DFT results

DFT-r2SCAN predicts that Ca3Pd4Bi2As2 (space group P-3m1) has a magnitude of the As quadrupole coupling constant of 16.2 MHz and a highest As NQR frequency of 8.08 MHz.

r2SCAN+rVV10 gives CuInTeS (space group #24) a magnitude of the S quadrupole coupling constant of 11.6 MHz and a highest S NQR frequency of 5.96 MHz.